rev-vdW-DF2 on r2SCAN+rVV10 geometries predicts that the reaction Si-O + HF → Si-F + H-O of one molecule with one Si-O bond in amorphous Al2SiO5 (at one 1.57 Å bond picked for a low transition state, with the attacked Si bonded to 4 O, and the leaving O to 1 Si and 1 Al at an angle of 121° to the bond) (remark: not checked against measurements; a learned potential made the glass; other bonds change too; the search is unsure in glasses with a metal) has an energy of the molecule beside the bond before it reacts (relative to the free gas and the empty glass) of -0.17 eV.